With r2SCAN+rVV10, we obtain for a Ti atom (bonded to 4 Cl, and to O and F of the surface) of intact adsorbed TiCl4 on amorphous HfO2 with 6.7 F atoms/nm² (areal coverage of 0.84 per square nanometer) (remark: one small patch, and a learned potential made the glass; the surface is metastable, as it has a lower form; a bond of the surface opens) a shortest Ti–Cl bond length of 2.19 Å, a length of the longest titanium–chlorine bond of 2.48 Å, a titanium–oxygen bond distance to the surface of 2.05 Å, a titanium–fluorine bond distance to the surface of 2.23 Å and a perpendicular height above the outermost heavy atom of the adsorbate-free substrate of -1.2 Å.
With r2SCAN+rVV10, we obtain for a Ti atom (in Cl3Ti; bonded to 3 Cl, and to 3 Ag of the surface) of the adsorbed product of the step TiCl4 → TiCl3* + Cl* on bare Ag(111) (coverage 0.87 per nm²) (remark: the product may have lower forms) a shortest Ti–Cl bond length of 2.19 Å, a length of the longest titanium–chlorine bond of 2.22 Å, a smallest r(Ti–Ag) to a substrate atom of 2.70 Å, a longest Ti–Ag bond length to the surface of 3.27 Å and a perpendicular height above the outermost heavy atom of the adsorbate-free substrate of 2.4 Å.